Crystal; Symmetry; System; Method; Result
Al4RhPd; P4/nmm; 2/2 SL; MACE-MPA-0 (machine-learned potential); formation energy per atom -0.6 eV atom⁻¹
Ga3Al3N3P2As; P1; 2/2 SL; HSE06; calculated energy gap 0.5 eV